Simulation summary

We ran optB86b-vdW on C15 HfCo$_{2}$ (Fd$\bar{3}$m) and found that its spin moment per Hf atom is 0.07 μB and its spin moment per Co atom is 0.41 μB.

We ran DFT (LDA) on B2 HfCo and found that its spin moment per Hf atom is 0.00 μB and its spin moment per Co atom is 0.00 μB.